DFT results

## OH-terminated α-cristobalite SiO2(101) with 4.9 single Si-OH groups per nm², band of the bend of OH bonded to Si (mixed with the Si-O stretch of OH bonded to Si; motion of the slab's own bonds; the 3rd highest in wavenumber of 3 such; 2 modes per cell) at the reacting site before the step Hf-O-H* + TiCl4 → Hf-O-TiCl3* + HCl (earlier: HfCl4 binds at O-H and loses Cl as HCl, then H2O replaces the grafted group's Cl with OH, releasing HCl (three times)), supercell cross-section 1.6 nm²
r2SCAN+rVV10 results
remark: such values missed their lab check in r2SCAN+rVV10
harmonic frequency ω of the band's lowest-frequency mode: 888 cm-1
harmonic wavenumber of the highest mode in the band: 894 cm-1

## the gas-phase protolysis RhClF2 + HF → RhF3 + HCl
collision-limit rate theory on ωB97M-V//ωB97X-D3(BJ) results
remark: this method missed its lab check on rates; no saddle was found, and the real rate may be far lower
log10 of an upper limit on the reaction probability per collision at 100 °C in the high-pressure limit: -11.1
log10 of an upper limit on the reaction probability per collision at 200 °C in the high-pressure limit: -8.7
log10 of an upper limit on the reaction probability per collision at 300 °C in the high-pressure limit: -7.2
log10 of an upper limit on the reaction probability per collision at 400 °C in the high-pressure limit: -6.1

## Co (cobalt) (P6_3/mmc), (30-31) surface, non-reconstructed, misoriented from (10-10), terraces capped by a narrowly spaced plane pair, energetically preferred edge termination at the PBEsol level, its lowest-coordination site being Co with 8 nearest neighbors
GGA-PBEsol results
remark: not checked against measurements
WF: 4.87 eV
experiment: Co (phase not stated): work function 5 eV (clean surface in vacuum)

## clean α-Al2O3(1-102) surface, C atom (bonded to 3 H and C; one of 2 alike) of intact adsorbed acetylacetone (enol), θ = 0.82 nm⁻²
r2SCAN ΔSCF on r2SCAN+rVV10 geometries results
remark: at best metastable, as a reacted form is lower
C 1s BE (vs. E_vac of the adsorbate-free surface, one-point calibration to experiment): 291.36 eV

## amorphous multicomponent oxide with In, Ga and Zn cations in a mole ratio of 2:1:2, O atom (bonded to 1 In, 1 Ga and 1 Zn; 3.19 Å from the defect) at two interstitial H from a split H2 (charge 0; as one H on metal and a hydroxyl; the metals nearest to either H are In at 1.9 Å, Zn at 2.4 Å, Zn at 2.4 Å, Zn at 2.5 Å and Zn at 2.5 Å)
r²SCAN results
remark: not checked against measurements; a learned potential made the glass; with the core hole its sign may differ
initial-state ΔBE(O 1s) vs. the O mean in the defect-free film: -0.12 eV
defect-induced initial-state shift in the O 1s binding energy of the same atom: 0.02 eV

## rearranged form of amorphous HfO2 with F, then modified (added HF: 5.0 per nm²), recoil ejection of HF from the surface, kick along the outward normal to the group HF as a whole, which has 1 F-Hf bond to the surface and whose F lies 2.49 Å below the highest atom, 1.19 nm² cell at 0 K, one trajectory after a recoil of 1.587 eV
r2SCAN molecular dynamics results
remark: may be off, as the trajectory didn't conserve energy well; a learned potential made the glass
ΔE_pot(t = 136.3 fs): 0.99 eV
ΔE_pot(t = 166.3 fs): 1.05 eV

## bare Mo(211), recoil ejection of Mo from the surface, kick along the outward normal to the Mo atom, which has 12 Mo-Mo bonds to the surface and lies 1.05 Å below the highest atom, 0.97 nm² cell at 0 K, one trajectory after a recoil of 9.333 eV
r2SCAN molecular dynamics results
F_restoring on Mo at t = 107.24 fs: 1.77 eV/Å
F_restoring on Mo at t = 132.96 fs: 1.35 eV/Å
F_restoring on Mo at t = 164.48 fs: 0.91 eV/Å
F_restoring on Mo at t = 200.41 fs: 0.54 eV/Å
F_restoring on Mo at t = 242.41 fs: 0.25 eV/Å

## wurtzite aluminum nitride, Au_Al center, charge q = 0, 2S = 2, direction-averaged
PBEsol (partly with r2SCAN force constants) + T-matrix and Boltzmann transport results
remark: the same calculation in r2SCAN missed its lab check; leaves out scattering by the defect's spin or reorientation; rough, as its electronic state depends on the k-points; sensitive to a small gap between the defect's levels
κ_ph (T = 300 K, n_def = 1 × 10¹⁷ cm⁻³): 309 W m⁻¹ K⁻¹
κ_ph (T = 300 K, n_def = 1 × 10¹⁸ cm⁻³): 288 W m⁻¹ K⁻¹
lattice thermal conductivity (LTC) with 1 × 10^19 defects/cm^3 at T = 300 K: 208 W m⁻¹ K⁻¹
lattice thermal conductivity κ_L (300 K, 1e20 defects/cm³): 79.7 W m⁻¹ K⁻¹
lattice thermal conductivity (LTC) with 1 × 10^21 defects/cm^3 at T = 300 K: 16.7 W m⁻¹ K⁻¹

## one oxygen atom introduced into the amorphous Ta50Si20N30 structure, single supercell, lowest-energy position, d(Ta) = 2.06, 2.16, 2.16, 2.17 Å
r²SCAN results
remark: a most stable site has a host atom moved to another place, and a lower one may have been missed; a learned potential made the glass
Bader effective charge of O: -1.29 e
approximate partial atomic volume of oxygen: 4.3 Å3
largest displacement of any host atom (here N): 2.80 Å

## gas-phase dissociative electron attachment e⁻ + Cr(CO)4(CNMe) → Cr(CO)4⁻ + CNMe, CNMe: methyl isocyanide
ωB97M-V//ωB97X-D3(BJ) results
remark: not checked against measurements
thermochemical onset at 0 K: 0.21 eV

## amorphous ternary oxide containing indium and zinc in a mole ratio of 2 to 1, O atom (bonded to 3 In and 1 Zn at 2.11 to 2.47 Å), defect-free, melt-quenched sample 8
r²SCAN results
remark: such values missed their lab check; a learned potential made the glass
C_Q(¹⁷O): 2.57 MHz
EFG asymmetry parameter η: 0.31

## Al(CH2CHCH2)(CH3)2/Ni2Al3(10-11) (Al-terminated)
RPBE//rev-vdW-DF2 results
remark: the same calculation in rev-vdW-DF2 missed its lab check
binding energy to the surface (negative if bound): -1.09 eV
formation energy with Al(s), CH4(g) and H2(g) as reference states: 3.94 eV

## surface-hydroxylated m-ZrO2(-111) (4.5 OH_br/nm²), surface Zr atom (bonded to 6 O, and to N of the adsorbate; 1.5 Å below the adsorbate-free surface's top heavy atom; one of 2 alike) beside intact adsorbed Sn(NMe2)4, θ = 0.75 nm⁻²
r2SCAN on r2SCAN+rVV10 geometries results
remark: a bond of the surface opens
Bader atomic charge q(Zr) in the electronic ground state: 2.65 e
spread of initial-state Zr 3d5/2 binding-energy shifts over like sites (maximum minus minimum): 0.22 eV

## regular Si-N bond in the near-interface region of Si3N4 on the polar surfaces of Al0.25Ga0.75N, 1.1 Å into the amorphous Si3N4 from interface 2, the N face, (000-1), of Al0.25Ga0.75N against Si3N4, total charge 0, reaction: Si-N + H2 → Si-H + H-N
r²SCAN results
remark: one path at one site in one model; the bonds that change differ from those named; not checked against measurements
energy of the initial state with respect to the neutral site plus free H2: 0.14 eV
transition-state energy relative to the isolated neutral site and gas-phase H2: 2.50 eV
E_FS relative to neutral site + H2(g): 0.32 eV

## reaction Si3H8* → SiH3SiHSiH3* + H* on Si-terminated MnP-type RhSi(011) (axes b < a < c) precovered with 12.6 Si per nm², cell cross-section 1.58 nm^2
rev-vdW-DF2 results
remark: this method missed its lab check on clean surfaces' barriers; the search may have missed a lower arrangement of the layer; the clean surface was searched harder than the layer; it binds differently on the clean surface
ΔE_TS relative to the clean surface (gas-phase reference for both): -0.08 eV

## CdTe:As (F-43m, N_As = 4.5×10²⁰ cm⁻³, 3.12% of Te sites), periodic dopant array, charge state q = 0, cell fixed to the undoped r2SCAN+rVV10 lattice, no SOC
HSE06 on r2SCAN geometries results
remark: not checked against measurements
Ω_cell × rms hole–dopant matrix element M_kk′ for k and k′ 0.48 Å⁻¹ apart at 0.18 eV from the band edge: 80 eV Å³